Calculated properties

- hexagonal CaRh2Si (space group P63/mmc): r2SCAN bulk elastic modulus 134 GPa
- rhombohedral Sc3Co7B2 (space group R-3m): r2SCAN bulk elastic modulus 163 GPa
- orthorhombic NaInSn2 (space group P212121): r²SCAN+rVV10 bulk elastic modulus 37 GPa
- tetragonal Ta5Ge3 (space group I4/mcm): r2SCAN bulk elastic modulus 215 GPa
- Ba2La4CuPtO10 (space group Cmmm): r2SCAN bulk elastic modulus 124 GPa
- NbFeBe (space group Imma): PBEsol bulk elastic modulus 198 GPa
- monoclinic MgHg2Te3 (space group Cc): r2SCAN bulk elastic modulus 39 GPa
- tetragonal Sc4SeS4 (space group I4/m): r2SCAN bulk elastic modulus 83 GPa
- monoclinic CaLaCrMoO6 (space group Pc): r²SCAN+U bulk elastic modulus 186 GPa
- tetragonal AgMg2GaS4 (space group I-42m): r²SCAN+rVV10 bulk elastic modulus 65 GPa
- monoclinic Cd24Zn7TiO32 (space group Cm): r2SCAN bulk elastic modulus 112 GPa
- orthorhombic Ba4Ce2O7 (space group Cmce): r2SCAN bulk elastic modulus 53 GPa